Computed values

1. H2O on TiN(111) terminated by a complete O layer in the following N positions, with H on one third of the O, molecularly adsorbed at 1.08 per nm²: RPA@PBEsol//r2SCAN+rVV10 (remark: not checked against measurements; an idealized termination) ΔE_ads (negative means binding) -0.51 eV
2. Ru(acac)3 adsorbed on Al-terminated RuAl(100) precovered with 1.2 acac per nm², 1.61 nm² cell, acac: acetylacetonate: rev-vdW-DF2 (remark: this method missed its lab check on clean surfaces) binding energy to the surface (negative if bound) -3.78 eV, coverage-induced change in adsorption energy from the clean surface (positive if weaker) -0.29 eV
3. NH3 adsorbed on Ir(111) precovered with 3.1 acac per nm², 1.61 nm² cell, acac: acetylacetonate: rev-vdW-DF2 (remark: this method missed its lab check on clean surfaces; the layer rearranges into a higher form than its reference, and a lower one may exist; the layer has a lower arrangement that the search missed; the search may have missed a lower arrangement of the layer) binding energy to the surface (negative if bound) -0.84 eV
4. InMe3 adsorbed on Si(110), with one H on each top Si atom, molecularly adsorbed at 0.80 per nm²: rev-vdW-DF2//r2SCAN+rVV10 (remark: not checked against measurements) ΔE_ads (negative means binding) -0.44 eV